Simulation summary

211 MAX phase Zr2AlC by r2SCAN+rVV10, from the optical spectrum -> plasma energy of the free electrons 3.92 eV
Cs2BiReO6 (cesium bismuth rhenium oxide) (P-1) by r2SCAN meta-GGA (remark: without LO-TO splitting) -> highest zone-center phonon frequency 996 cm-1
Li3CuSi (lithium copper silicide) (P-6m2) by r2SCAN+rVV10 -> formation energy -0.13 eV/atom
CeNCl (P4/nmm) by the Bethe-Salpeter equation (on r2SCAN's bands) -> binding energy of the lowest singlet exciton by the Bethe-Salpeter equation 0.451 eV, height of the first bright exciton above the lowest singlet 0.000 meV, total oscillator strength of the first bright exciton 0.63 per nm³, best-polarised oscillator strength of the first bright exciton 0.9 per nm³, height of the lowest singlet exciton above the lowest triplet 147.9 meV
V3CAs (Cmcm), (130) surface by r2SCAN meta-GGA -> work function 4.29 eV
Li-Sn compound LiSn2 (P4/mmm) by r2SCAN meta-GGA -> share of sunlight that a flat surface absorbs 9 %, plasmonic quality −ε1/ε2 at 250 nm 0.40, reflectance at 250 nm 46 %, transmittance of daylight through a film 10 nm thick 26 %
LiGdCl4 (I41/a) by r2SCAN+rVV10 -> density 3.75 g/cm³, energy above competing phases 10 meV/atom, cohesive energy 4.35 eV/atom
RbK2As (rubidium potassium arsenide) (Fm-3m) by r2SCAN+rVV10 -> density 3.02 g/cm³, energy above competing phases -1 meV/atom, cohesive energy 1.89 eV/atom